| Compound | Symmetry | Case | Theory | Remark | Defect formation energy [eV] |
|---|---|---|---|---|---|
| SnO2 (tin(IV) oxide) | Pbca | neutral tin self-interstitial (Sn_i), tin-rich, 48 atoms/cell | SevenNet-0+D3(BJ) (machine-learned potential) | - | 3.83 |
| PtSSe | P-3m1 | neutral platinum self-interstitial (Pt_i), 24-atom cell, chemical potentials of the pure elements | vdW-DF-C09 | doubtful: it includes the strain energy of another functional's geometry | 2.61 |
| KHgSb | P63/mmc | neutral Hg-on-Sb antisite, 24-atom cell, from the pure elements | MACE-MPA-0 (machine-learned potential) | - | 0.65 |
| ZrTiNbN3 | I4mm | neutral nitrogen monovacancy (VN) (next to 1 Nb, 4 Ti and 1 Zr), biaxially strained by -1% in the (001) plane, supercell of 30 atoms, pure-element chemical potentials | PET-MAD-S 1.6 (machine-learned potential) | - | 2.32 |
| Ti2CN | R-3m | neutral antisite nitrogen on the carbon sublattice (NC), 28-atom cell, chemical potentials of the pure elements | PBEsol | - | -2.07 |
| NiAs-type PtSb | - | neutral platinum monovacancy (VPt), antimony-rich, 32 atoms/cell | MACE-MPA-0 (machine-learned potential) | - | -0.20 |
| RhCo | P-6m2 | neutral antisite rhodium on the cobalt sublattice (RhCo), (0001) biaxial strain ε = +2%, 36-atom cell, Co-rich limit | PBEsol | - | -0.29 |
| Cs4TiGeCl12 | R-3m | neutral oxygen in an interstitial position (O_i), 36-atom cell, chemical potentials of the pure elements | SevenNet-l3i5 (machine-learned potential) | - | 0.44 |
| In5GaAlN7 | R3m | neutral N vacancy (site 4 of 7), 42-atom cell, from the pure elements | r²SCAN | - | 1.96 |
| GaAlO3 | Cm | neutral gallium monovacancy (VGa) (6-fold site), 30-atom cell, chemical potentials of the pure elements | MACE-MPA-0 (machine-learned potential) | - | 9.55 |
| Ga5AlAs6 | R3 | neutral Al vacancy, 48-atom cell, from the pure elements | PET-OMat-S (machine-learned potential) | - | 3.13 |
| Co2NiSi6 | P-3m1 | neutral antisite cobalt on the nickel sublattice (CoNi), 36-atom cell, chemical potentials of the pure elements | PBEsol | - | -0.29 |